When Sn4O (space group No. 221) is calculated with TM, the electronic density of states near the Fermi level (within about 0.2 eV) is 0.318 states/eV per atom.

We ran r²SCAN+D3(BJ)-ATM on brookite titanium dioxide (space group No. 61) (uniaxial [001] strain of +0.8%) and found that its theoretical min. direct gap is 2.741 eV. In the lab, unstrained TiO2 (brookite, Pbca) shows a band gap of 3.2 eV (approximate).